Simulation summary

Compound & Symmetry & System & Theory & Remark & Formation energy per atom [eV/atom] & experiment \\
\hline
SnGeS$_2$TeSe & - & 2D sheet & DFT (PBE) & - & -0.17 & - \\
wolframite-type MnMoO4 & P2/c & - & DFT (PBE) & not the ground state & -1.84 & MnMoO4 (C2/m): formation enthalpy = -284.8 kcal/mol (298 K, solution calorimetry) \\
Ga4SbAs3 & P-43m & - & MACE-MPA-0 (machine-learned potential) & - & -0.28 & - \\
2H-SnS2 & P-3m1 & - & MACE-MPA-0 (machine-learned potential) & doubtful: it includes the strain energy of another functional's geometry & -0.37 & formation enthalpy = -40 kcal/mol, or -0.578 eV/atom (298 K) \\
PbBrI & P3m1 & sheet, 1 layer & DFT-LDA & - & -1.01 & - \\
hexagonal BN & P$\bar{6}$m2 & - & MACE-MPA-0 (machine-learned potential) & doubtful: it includes the strain energy of another functional's geometry & -1.33 & BN (hexagonal, P63/mmc): formation enthalpy = -254.4 kJ/mol (298 K) \\
orthorhombic Fe$_5$Co$_4$Ni & Cmmm & - & DFT-LDA & doubtful: it includes the strain energy of another functional's geometry & 0.04 & - \\
Hg2ZnTe3 & Imm2 & - & DFT (PBEsol) & doubtful: it includes the strain energy of another functional's geometry & -0.24 & - \\